First-principles data

sinoite (disilicon dinitride oxide), N on the O site, charge 0, spin 1/2, about Cs symmetry, nucleus: Si with 1 O at 1.62 Å and 3 N at 1.72 to 1.73 Å, 3.14 Å from the atom with the most spin, mean of 2 alike / HSE06 hybrid DFT (remark: the isotropic part lacks core polarization) / ²⁹Si Fermi contact term: 1.15 MHz / anisotropic ²⁹Si hyperfine constant b (A∥ = a + 2b): -0.42 MHz
4H-SiC in P63mc, interstitial F next to interstitial O, 4H polytype, charge 0, spin 1/2, about Cs symmetry, nucleus: Si with 1 O at 1.76 Å and 4 C at 1.83 to 2.22 Å, 2.22 Å from the atom with the most spin / PBEsol on HSE06 geometries (remark: this charge is never the stable one; the isotropic part lacks core polarization) / ²⁹Si Fermi contact term: 8.34 MHz / anisotropic ²⁹Si hyperfine constant b (A∥ = a + 2b): -1.66 MHz
beta-silicon nitride, Zn substituting for Si, charge -1, spin 1/2, about Cs symmetry, nucleus: Si with 4 N at 1.73 to 1.74 Å, 3.33 Å from the atom with the most spin, mean of 2 alike / HSE06 hybrid DFT (remark: the isotropic part lacks core polarization) / ²⁹Si Fermi contact term: 2.97 MHz / anisotropic ²⁹Si hyperfine constant b (A∥ = a + 2b): -0.48 MHz
alpha-quartz silica in P3₂21, trigonal, N interstitial, charge 0, spin 1/2, about C1 symmetry, nucleus: Si with 4 O at 1.61 to 1.62 Å, 2.74 Å from the atom with the most spin / r2SCAN on HSE06 geometries (remark: the isotropic part lacks core polarization) / ²⁹Si Fermi contact term: 0.45 MHz / anisotropic ²⁹Si hyperfine constant b (A∥ = a + 2b): -0.53 MHz
silicon-I, substitutional Ni, charge +1, spin 1/2, about C3v symmetry, nucleus: Si with 4 Si at 2.35 to 2.37 Å, 5.99 Å from the atom with the most spin, mean of 3 alike / HSE06 hybrid DFT (remark: sensitive to the k-mesh; the isotropic part lacks core polarization) / ²⁹Si Fermi contact term: -4.97 MHz / anisotropic ²⁹Si hyperfine constant b (A∥ = a + 2b): -1.49 MHz
zinc-blende SiGe in F4̄3m, cubic, Cu substituting for Si, an ordered alloy, charge 0, spin 1/2, about Cs symmetry, nucleus: Si with 4 Ge at 2.40 to 2.41 Å, 2.4 Å from the atom with the most spin / HSE06 hybrid DFT (remark: not the lowest state that a search found; not HSE06's ground state; probably depends on the cell's size; a mean over unlike nuclei or directions; sensitive to the k-mesh; the isotropic part lacks core polarization) / ²⁹Si Fermi contact term: -9.28 MHz / anisotropic ²⁹Si hyperfine constant b (A∥ = a + 2b): -4.38 MHz
zircon-type hafnium silicate, H interstitial, charge 0, spin 1/2, about C2 symmetry, nucleus: Si with 4 O at 1.63 to 1.64 Å, 1.91 Å from the atom with the most spin, mean of 2 alike / r2SCAN on HSE06 geometries (remark: this charge is never the stable one; the isotropic part lacks core polarization) / ²⁹Si Fermi contact term: 25.5 MHz / anisotropic ²⁹Si hyperfine constant b (A∥ = a + 2b): -1.47 MHz